DFT results

P-doped wurtzite GaN (8.33% anion substitution), stress-free, Ga48P4N44 cell, single domain / GGA-PBEsol (remark: not checked against measurements) / piezoelectric constant e33: 0.69 C/m² / piezoelectric constant e31: -0.35 C/m² / piezoelectric constant e15: -0.24 C/m² / piezoelectric constant e31,f of a clamped film: -0.52 C/m²
Zn-Hf co-doped wurtzite GaN with 8.33% Zn and 8.33% Hf on the cation sites, (0001) film at +2% biaxial strain, one quasi-random Ga40Zn4Hf4N48 cell, single domain / r2SCAN meta-GGA (remark: not checked against measurements) / piezoelectric constant e33: 1.45 C/m² / piezoelectric constant e31: -0.28 C/m² / piezoelectric constant e15: -0.15 C/m² / piezoelectric constant e31,f of a clamped film: -0.75 C/m²